First-principles data

* InGaZnO4 (amorphous), Ga atom (bonded to 4 O; 3.96 Å from the defect) at interstitial H (charge -1; as a hydroxyl; nearest metals Zn at 2.5 Å, Ga at 2.7 Å, Zn at 2.7 Å, In at 2.8 Å and Zn at 2.8 Å): r2SCAN meta-GGA (remark: such values missed their lab check; a learned potential made the glass; metals trap two of the electrons, and in HSE06 such forms are almost never as stable as charge +1; includes a lasting rearrangement of the glass) ⁷¹Ga quadrupolar coupling constant C_Q 16.9 MHz, quadrupolar asymmetry 0.83